Calculations on Ni adatom on Ni(1 ML)/Ru(0001), pseudomorphic with r2SCAN+rVV10 (remark: not checked against measurements; it's partly embedded in the top layer; the added element's arrangement is assumed) yield a lowest-barrier direction's hop activation energy of 0.312 eV and an exchange diffusion barrier with a surface atom of 0.313 eV.
Calculations on a single ruthenium adatom on Cu(100) whose surface layer is a quarter Ta with RPBE (remark: not checked against measurements; the adatom is metastable, as it's lower once it enters or rearranges the surface; it may sink or react before it hops; the adatom is partly embedded, or the surface buckles under it; the added element's arrangement is assumed) yield a lowest-barrier direction's hop activation energy of 0.605 eV and an exchange diffusion barrier with a surface atom of 0.417 eV.
Calculations on a lone Cu adatom on two epitaxial Ta monolayers strained to the in-plane lattice of the underlying W(110) with PBEsol (remark: not checked against measurements; the added element's arrangement is assumed) yield a lowest-barrier direction's hop activation energy of 0.320 eV.
With r2SCAN+rVV10, we obtain for a single ruthenium adatom on Mo(110) whose surface layer is a quarter Ta (remark: not checked against measurements; the added element's arrangement is assumed) a lowest-barrier direction's hop activation energy of 0.872 eV.